We ran DFT (PBEsol) on MnBe [Pm-3m] and found that its formation energy per atom is -0.03 eV atom⁻¹.

When monoclinic Bi4Ni2O9 [P21/c] is calculated with r2SCAN+U, the formation energy per atom is -1.23 eV atom⁻¹.

We ran DFT (r2SCAN) on monoclinic SrCaVMoO6 [P21] and found that its formation energy per atom is -2.84 eV atom⁻¹.

When monoclinic Zn6Se7 [C2/c] is calculated with r2SCAN+rVV10, the formation energy per atom is -0.72 eV atom⁻¹.

When trigonal NaY6Bi2MgTe6 [P3m1] is calculated with r2SCAN+rVV10, the formation energy per atom is -1.39 eV atom⁻¹.

We ran r2SCAN+rVV10 on monoclinic K2Ag2ThSe4 [C2/m] and found that its formation energy per atom is -1.30 eV atom⁻¹.

We ran r2SCAN+rVV10 on trigonal LiCu2Bi8Sb [P-3m1] and found that its formation energy per atom is -0.04 eV atom⁻¹.

When CeTaO4 [P21/c] is calculated with DFT (r2SCAN), the formation energy per atom is -3.43 eV atom⁻¹.